Calculated properties

1. CsRbCaH₄ (I4mm): AFQMC cohesion energy 2.257 eV per atom
2. TeAsI (P3m1): AFQMC cohesion energy 2.353 eV per atom
3. K₄SeS₃ (P3m1): AFQMC cohesion energy 2.985 eV per atom
4. AlB₃SbAs₃ (Cm): AFQMC cohesion energy 4.103 eV per atom
5. potassium gallium hydride (F4̄3m): AFQMC cohesion energy 2.421 eV per atom
6. Al₃PAs₂ (Imm2): AFQMC cohesion energy 4.045 eV per atom
7. KNaO (P4/nmm): AFQMC cohesion energy 2.846 eV per atom
8. silver gallium selenide (P4̄m2): AFQMC cohesion energy 3.258 eV per atom [lab value: AgGaSe2 (I-42d): cohesive energy 3.651 eV per atom (mass spectrometry)]
9. CsHSe (P2₁/m): AFQMC cohesion energy 2.770 eV per atom
10. rubidium dibromoiodide (R3̄m): AFQMC cohesion energy 2.288 eV per atom
11. InAl3As4 (Pmm2): AFQMC cohesion energy 3.699 eV per atom
12. BaH₂CdO₂Cl₂ (P3m1): AFQMC cohesion energy 3.693 eV per atom
13. Rb2SnH6 (Fm-3m): AFQMC cohesion energy 2.171 eV per atom
14. SrZnAl₂O₅ (C2): AFQMC cohesion energy 5.437 eV per atom
15. Cs₂Ca₂AsSb (P4mm): AFQMC cohesion energy 2.781 eV per atom
16. K₂SnBr₄ (C2/m): AFQMC cohesion energy 3.054 eV per atom